Computed values

TiP-type ZrP, sulfur on the phosphorus site (site 1 of 2), 1 in 16; WC (remark: doubtful: it includes the strain energy of another functional's geometry); ΔE_sub -0.4 eV
BeZnHg3Te5 (Pm, no. 6); DFT-PBEsol; ΔEf -0.2 eV/atom